DFT results

* HfS$_{2}$, P-3m1 phase, with 2.08% of Hf replaced by V (3.1 × 10^20 cm^-3), bulk layered crystal, periodic array of neutral dopants, at the undoped r2SCAN+rVV10 lattice, no spin-orbit coupling: TASK on r²SCAN+rVV10 geometries (remark: not checked against measurements) computed centre of the second-lowest majority-spin V d defect level in the gap relative to the valence-band edge 0.63 eV, computed bottom of the second-lowest majority-spin V d level in the gap (above the valence band edge) 0.61 eV, computed top of the second-lowest majority-spin V d level in the gap (above the valence band edge) 0.66 eV, occupancy of the second-lowest-lying majority-spin V d gap state 0.0 %, share on V of the second-lowest majority-spin V d level in the gap 80 %